ZrTi$_2$N$_3$ (space group Immm), (001) biaxial strain, ε = +0.5%; DFT (PBEsol); volume: 10.3 Å³ per atom
Zr$_2$Nb$_2$MoC$_5$ (space group R-3m); DFT (PBE); formation energy: -0.59 eV per atom